At the PBEsol+DMFT level, Ni4Rh (#139) (-1% biaxial strain in the (001) plane) shows a largest persistent d-electron local moment in the paramagnet of 0.321 μB, a largest instantaneous d-electron local moment of 1.269 μB and a mass enhancement factor of 2.033.

At the DFT (r2SCAN) level, CuNiCo2 (#99) shows a net magnetic moment μ of 1.06 Bohr magnetons per atom.

At the AM05 level, PtCoO2 (R-3m) (+1.5% uniaxial strain along [0001]) shows a volume of 10.2 Å³ per atom.

At the DFT-PBEsol level, In5Ga2AlN8 (P3m1) shows a volume of 13.8 Å³ per atom.

At the PET-OMat-S (machine-learned potential) level, ordered Ba0.5Sr0.5Ni3 (#166) (at 6 GPa) shows a volume of 17.5 Å³ per atom.

According to DFT (r2SCAN), BaTiSe3 (Pm-3m) has a compression modulus of 66 GPa.

At the HSE12+SOC level, ordered La3Ga0.75Al0.25 (#123) shows a volume of 31.0 Å³ per atom.

According to GFN1-xTB (tight binding), TaTi3Se8 (#164) (remark: doubtful: it relaxed to a cell whose proportions differ from the given one's by over 8%) has a volume of 19.0 Å³ per atom.